* Bi₄Y₂O₈Te (P4/mmm, no. 123): DFT (r2SCAN) shear modulus 30 GPa, Young's modulus 78 GPa